r²SCAN + T-matrix and Boltzmann transport run on bixbyite In2O3 in Ia-3, B on In's site, C2-symmetric In site, charge +3, 1 unpaired electron, B relaxed off the site, no free-carrier scattering, 1e20 defects/cm³, 300 K, relaxation-time approximation (remark: this method missed its lab check on dopants that give free carriers; the defect's scattering is probably a little low; leaves out scattering by the defect's spin or reorientation) finished: frequency up to which the spectral thermal conductivity integrates to 50% of κ_lat = 1.2 THz, phonon mean free path (MFP) at which cumulative κ reaches 50% of the total = 180 nm
PBEsol (partly with r²SCAN force constants) + T-matrix and Boltzmann transport run on wurtzite AlN, Ir dopant on an Al site, RTA at 300 K, q = -1, S = 3/2, n_def = 1×10²⁰ cm⁻³, without phonon–carrier scattering (remark: the same calculation in r2SCAN missed its lab check on dopants that give free carriers; the defect's scattering is probably a little low; leaves out scattering by the defect's spin or reorientation) finished: frequency up to which the spectral thermal conductivity integrates to 50% of κ_lat = 6.3 THz, phonon mean free path (MFP) at which cumulative κ reaches 50% of the total = 63 nm
HSE06 (partly with r²SCAN force constants) + T-matrix and Boltzmann transport run on monoclinic ZrO2 in P21/c, no. 14, oxygen monovacancy (V_O), 3-fold O site, uncharged, 1×10²⁰ /cm³ defects, at 300 K, single-mode relaxation-time approximation (remark: the same calculation in r2SCAN missed its lab check; the change in the bonds probably reaches beyond the atoms calculated; the host's anharmonic force constants fit less well than usual; a lower structure may have been missed; this charge state may not be the stable one) finished: frequency up to which the spectral thermal conductivity integrates to 50% of κ_lat = 2.8 THz, phonon mean free path (MFP) at which cumulative κ reaches 50% of the total = 24 nm
r²SCAN + T-matrix and Boltzmann transport run on zinc-blende BP in F-43m, interstitial Ta, charge +1, no free-carrier scattering, 1e20 defects/cm³, 300 K, relaxation-time approximation (remark: this method missed its lab check on dopants that give free carriers) finished: frequency up to which the spectral thermal conductivity integrates to 50% of κ_lat = 2.9 THz, phonon mean free path (MFP) at which cumulative κ reaches 50% of the total = 66 nm
HSE06 (partly with r²SCAN force constants) + T-matrix and Boltzmann transport run on diamond cubic Si in Fd-3m, no. 227, Al at an interstitial site, charge state +2, 1 unpaired electron, free-carrier scattering neglected, defect concentration 1 × 10²⁰ cm⁻³, T = 300 K, RTA (remark: the same calculation in r2SCAN missed its lab check on dopants that give free carriers; leaves out scattering by the defect's spin or reorientation) finished: frequency up to which the spectral thermal conductivity integrates to 50% of κ_lat = 1.7 THz, phonon mean free path (MFP) at which cumulative κ reaches 50% of the total = 1500 nm
r²SCAN + T-matrix and Boltzmann transport run on zincite (ZnO), B dopant on an O site, 1E20 defects/cm3 of charge +3, B shifted off its lattice site (interstitial-like, adjacent vacancy), no phonon scattering by carriers, single-mode RTA, 300 K (remark: this method missed its lab check on dopants that give free carriers; the defect's scattering is probably a little low) finished: frequency up to which the spectral thermal conductivity integrates to 50% of κ_lat = 1.7 THz, phonon mean free path (MFP) at which cumulative κ reaches 50% of the total = 46 nm
r²SCAN + T-matrix and Boltzmann transport run on zinc-blende InP in F-43m, no. 216, Cl dopant on a P site, within the RTA at T = 300 K, neutral vacancy-interstitial-type complex with chlorine off-center, concentration 1x10^20 cm^-3 (remark: this method missed its lab check; rough, as an atom is too loosely held to be harmonic) finished: frequency up to which the spectral thermal conductivity integrates to 50% of κ_lat = 0.75 THz, phonon mean free path (MFP) at which cumulative κ reaches 50% of the total = 390 nm
PBEsol (partly with r²SCAN force constants) + T-matrix and Boltzmann transport run on zinc-blende ZnSe, Fe at an interstitial site, RTA at 300 K, q = +1, S = 3/2, n_def = 1×10²⁰ cm⁻³, without phonon–carrier scattering (remark: the same calculation in r2SCAN missed its lab check on dopants that give free carriers; the defect's scattering is probably a little low; leaves out scattering by the defect's spin or reorientation) finished: frequency up to which the spectral thermal conductivity integrates to 50% of κ_lat = 1.1 THz, phonon mean free path (MFP) at which cumulative κ reaches 50% of the total = 120 nm
HSE06 (partly with r²SCAN force constants) + T-matrix and Boltzmann transport run on wurtzite InN, W dopant on an In site, charge state +3, free-carrier scattering neglected, defect concentration 1 × 10²⁰ cm⁻³, T = 300 K, RTA (remark: the same calculation in r2SCAN missed its lab check on dopants that give free carriers; the defect's scattering is probably a little low; from a small supercell, whose images affect the defect strongly) finished: frequency up to which the spectral thermal conductivity integrates to 50% of κ_lat = 1.4 THz, phonon mean free path (MFP) at which cumulative κ reaches 50% of the total = 550 nm
PBEsol (partly with r²SCAN force constants) + T-matrix and Boltzmann transport run on ZnInGaO4 in R3m, no. 160, Na dopant on an In site, ordered structure, neutral defects at 1 × 10²⁰ cm⁻³, 300 K, RTA (remark: the same calculation in r2SCAN missed its lab check; the real, disordered material conducts heat much less well) finished: frequency up to which the spectral thermal conductivity integrates to 50% of κ_lat = 1.3 THz, phonon mean free path (MFP) at which cumulative κ reaches 50% of the total = 200 nm
PBEsol (partly with r²SCAN force constants) + T-matrix and Boltzmann transport run on monoclinic HfO2 in P21/c, Cu on Hf's site, charge -2, 1 unpaired electron, Cu relaxed off the site, no free-carrier scattering, 1e20 defects/cm³, 300 K, relaxation-time approximation (remark: the same calculation in r2SCAN missed its lab check on dopants that give free carriers; the defect's scattering is probably a little low; leaves out scattering by the defect's spin or reorientation; the host's anharmonic force constants fit less well than usual) finished: frequency up to which the spectral thermal conductivity integrates to 50% of κ_lat = 2.1 THz, phonon mean free path (MFP) at which cumulative κ reaches 50% of the total = 34 nm
HSE06 (partly with r²SCAN force constants) + T-matrix and Boltzmann transport run on 3C-SiC in F-43m, no. 216, Co at an interstitial site, charge state -1, free-carrier scattering neglected, defect concentration 1 × 10²⁰ cm⁻³, T = 300 K, RTA (remark: the same calculation in r2SCAN missed its lab check on dopants that give free carriers; the defect's scattering is probably a little low; may not be converged in the phonon mesh) finished: frequency up to which the spectral thermal conductivity integrates to 50% of κ_lat = 2.7 THz, phonon mean free path (MFP) at which cumulative κ reaches 50% of the total = 1100 nm
r²SCAN + T-matrix and Boltzmann transport run on monoclinic Ga2O3, Bi dopant on a Ga site, octahedral Ga position, charge q = 0, defect density 1e20 cm⁻³, BTE-RTA at 300 K (remark: this method missed its lab check) finished: frequency up to which the spectral thermal conductivity integrates to 50% of κ_lat = 2.4 THz, phonon mean free path (MFP) at which cumulative κ reaches 50% of the total = 30 nm
r²SCAN + T-matrix and Boltzmann transport run on α-Al2O3, N at an interstitial site, charge state +3, free-carrier scattering neglected, defect concentration 1 × 10²⁰ cm⁻³, T = 300 K, RTA (remark: this method missed its lab check on dopants that give free carriers; the defect's scattering is probably a little low) finished: frequency up to which the spectral thermal conductivity integrates to 50% of κ_lat = 3.8 THz, phonon mean free path (MFP) at which cumulative κ reaches 50% of the total = 71 nm
PBEsol (partly with r²SCAN force constants) + T-matrix and Boltzmann transport run on wurtzite GaN, B at an interstitial site, charge state +1, free-carrier scattering neglected, defect concentration 1 × 10²⁰ cm⁻³, T = 300 K, RTA (remark: the same calculation in r2SCAN missed its lab check on dopants that give free carriers; the defect's scattering is probably a little low) finished: frequency up to which the spectral thermal conductivity integrates to 50% of κ_lat = 2.0 THz, phonon mean free path (MFP) at which cumulative κ reaches 50% of the total = 740 nm
r²SCAN + T-matrix and Boltzmann transport run on C in Fd-3m, no. 227, Zn at a substitutional site, charge q = 0, 2S = 2, n_def = 1×10²⁰ cm⁻³, T = 300 K, BTE-RTA (remark: this method missed its lab check; leaves out scattering by the defect's spin or reorientation; rough, as its spin state depends on the k-points) finished: frequency up to which the spectral thermal conductivity integrates to 50% of κ_lat = 16 THz, phonon mean free path (MFP) at which cumulative κ reaches 50% of the total = 70 nm
HSE06 (partly with r²SCAN force constants) + T-matrix and Boltzmann transport run on MgO in Fm-3m, Pb on Mg's site, charge +2, no free-carrier scattering, 1e20 defects/cm³, 300 K, relaxation-time approximation (remark: the same calculation in r2SCAN missed its lab check on dopants that give free carriers; the defect's scattering is probably a little low) finished: frequency up to which the spectral thermal conductivity integrates to 50% of κ_lat = 6.8 THz, phonon mean free path (MFP) at which cumulative κ reaches 50% of the total = 19 nm
r²SCAN + T-matrix and Boltzmann transport run on zinc-blende GaP, Cl dopant on a P site, neutral, Cl relaxed off-center, defect concentration 1 × 10²⁰ cm⁻³, 300 K, RTA (remark: this method missed its lab check; rough, as an atom is too loosely held to be harmonic) finished: frequency up to which the spectral thermal conductivity integrates to 50% of κ_lat = 0.99 THz, phonon mean free path (MFP) at which cumulative κ reaches 50% of the total = 760 nm
PBEsol (partly with r²SCAN force constants) + T-matrix and Boltzmann transport run on sphalerite ZnTe, P dopant on a Te site, charge state -1, free-carrier scattering neglected, defect concentration 1 × 10²⁰ cm⁻³, T = 300 K, RTA (remark: the same calculation in r2SCAN missed its lab check on dopants that give free carriers; the defect's scattering is probably a little low) finished: frequency up to which the spectral thermal conductivity integrates to 50% of κ_lat = 0.89 THz, phonon mean free path (MFP) at which cumulative κ reaches 50% of the total = 500 nm